Simulation summary

Calculations on the band of the Hf-Cl stretch of Cl bonded to Hf (one mode per cell) at the reacting site after the step O-H* + O-HfCl3* → (O)2HfCl2* + HCl (earlier: HfCl4 binds at O-H and loses Cl as HCl) on a-HfO2 (6.7 OH/nm²) (slab model with a cell area of 1.2 nm²) with rev-vdW-DF2 (remark: one small patch, and a learned potential made the glass; the product may have lower forms) yield a mean length of the stretching bonds of 2.426 Å.
Calculations on the band of the symmetric N-H stretch of hydrogen-bonded NH2 bonded to Si (mixed with the antisymmetric N-H stretch of weakly hydrogen-bonded NH2 bonded to Si; one mode per cell) at the reacting site before the step N-H* + HfCl4 → N-HfCl3* + HCl on amorphous Si3N4 slab bearing 4.3 NH2 and 4.3 NH per square nanometer of surface (slab model with a cell area of 1.2 nm²) with rev-vdW-DF2 (remark: one small patch, and a learned potential made the glass) yield a mean length of the stretching bonds of 1.018 Å.
With rev-vdW-DF2, we obtain for the band of the Si-O stretch of O bonded to Hf and Si (mixed with the Hf-O stretch of O bonded to Hf and Si; one mode per cell) at the reacting site before the step O-Hf(NEtMe)(OH)2* + H2O → O-Hf(OH)3* + HNEtMe (earlier: Hf(NEtMe)4 binds at O-H and loses NEtMe as HNEtMe, then H2O replaces the grafted group's NEtMe with OH, releasing HNEtMe (twice)) on α-cristobalite SiO2(101) slab bearing 4.9 single silanols (≡Si-OH) per square nanometer of surface (slab model with a cell area of 1.6 nm²) a mean length of the stretching bonds of 1.615 Å.
Calculations on the band of the Al-O stretch of O bonded to Al, In and Zn (mixed with the skeletal bend at Al bonded to Cl and three O; Zn-O stretch of O bonded to Al, In and Zn; the lower in wavenumber of 2 such; one mode per cell) at the reacting site after the step O-H* + O-AlCl2* → (O)2AlCl* + HCl (earlier: AlCl3 monomer binds at O-H and loses Cl as HCl) on a-InGaZnO4 (6.9 OH/nm²) (slab model with a cell area of 1.2 nm²) with DFT (PBEsol) (remark: one small patch, and a learned potential made the glass; other bonds also changed, which the equation doesn't show; the product may have lower forms) yield a mean length of the stretching bonds of 1.807 Å.
With rev-vdW-DF2, we obtain for the band of the antisymmetric Hf-Cl stretch of Cl bonded to Hf (one mode per cell) at the reacting site after the step S-H* + HfCl4 → S-HfCl3* + HCl on Ge(100)-(2×1) surface made up of H–Ge–Ge–SH dimers with all SH groups on one side of the row (slab model with a cell area of 1.3 nm²) (remark: the product may have lower forms) a mean length of the stretching bonds of 2.394 Å.
Calculations on the band of the Si-Si stretch of SiH3 bonded to Si (mixed with the motion of the slab's own bonds; one mode per cell) at the reacting site after the step Si2H6(g) → Si2H5* + H* (at the two atoms of one dimer (bare Si and bare Si)) on 2×1 reconstruction of clean Si0.5Ge0.5(001) (slab model with a cell area of 2.5 nm²) with DFT (PBEsol) (remark: the product may have lower forms) yield a mean length of the stretching bonds of 2.342 Å.
Calculations on the band of the symmetric Sn-H stretch of SnH3 bonded to Ge (one mode per cell) at the reacting site after the step SnH4(g) → SnH3* + H* (at neighbouring atoms of two dimers in one row (bare Ge and bare Ge)) on clean Si(001)-2×1 (2.4 nm² cell) with DFT (PBEsol) (remark: the product may have lower forms) yield a mean length of the stretching bonds of 1.714 Å.
Calculations on the band of the antisymmetric C-H stretch of CH3 bonded to C (one mode per cell) at the reacting site before the step Et* → CH2=CH2* + H* (earlier: Et is adsorbed alone) on adsorbate-free Mo(110) (slab model with a cell area of 1.1 nm²) with r2SCAN+rVV10 yield a mean length of the stretching bonds of 1.092 Å and a Cartesian force constant between the bond's two atoms (along the bond) of 30.5 eV/Å².